DFT results

crystal & system & functional & remark & mean Br-Ti ICOHP for added bromine bonded to 1 Ti [eV] & mean BO(Br–Ti) by ICOBI, added Br bonded to 1 Ti \\
\hline
initially clean anatase TiO$_2$(001) after adsorption of 3.1 HBr/nm² & 1.28 nm² slab cell & r²SCAN+rVV10 & a rebuilt layer, which a real surface needn't reach; from a provisional projection; the starting surface has a lower form & -3.69 & 0.83 \\